Simulation summary

| Formula | Symmetry | Theory | Near-Fermi-level density of states (DOS, window half-width ≈ 0.4 eV) [states/eV per atom] |
|---|---|---|---|
| Ta2W4CN5 | No. 8 | LDA | 0.396 |